Simulation summary

Within r2SCAN+rVV10, EuHgGeSe4 (space group Ama2) is found to have a shear elastic modulus of 20.0 GPa, a modulus of elasticity of 51.1 GPa, a Poisson's ratio ν of 0.28, a theoretical density of 6.54 g/cm³, a modulus of hydrostatic compression of 36.7 GPa and an A$_U$ of 0.47. In experiments on it, the density is 6.606 g/cm³ (orthorhombic, calculated from X-ray cell). Within r2SCAN, AgCu$_3$Sc$_4$ (space group #123) is found to have a mean Bader atomic volume of scandium of 11.8 Å^3, a mean Bader atomic volume of copper of 22.7 Å^3 and a mean Bader atomic volume of silver of 26.5 Å^3. Al$_4$IrNi$_2$Pd (space group #166) was studied in r2SCAN, where its n(Al 3p) per atom summed over filled states equals 2.3 and its Al 3p-band center vs. E$_F$ (occupied states) equals -4.69 eV. Within r2SCAN, BaO$_4$PuRb (space group #107) is found to have a theoretical min. direct gap of 1.16 eV and a theoretical E$_g$ (with SOC) of 0.79 eV. AlCeRu (space group #62) was studied in r2SCAN, where its avg. Im ε$_{inter}$ for λ from 800 to 2500 nm equals 40. Within r2SCAN, Pd$_{12}$Sn$_3$Y (space group #123) is found to have an absorption cross section per particle volume (C$_{abs}$/V) for a small sphere immersed in water, 400 to 700 nm of 14 μm²/μm³ and an absorption cross section per particle volume (C$_{abs}$/V) for a small sphere immersed in water, 700 to 1350 nm of 3.3 μm²/μm³. Within HSE06, Sr2CaTi3O9 (space group P4/mmm) is found to have a theoretical band gap of 3.35 eV. Within r2SCAN, Ag$_9$AlZn$_2$ (space group #123) is found to have a mean Bader atomic volume of silver of 17.6 Å^3, a mean Bader atomic volume of zinc of 13.8 Å^3 and a mean Bader atomic volume of aluminum of 11.9 Å^3.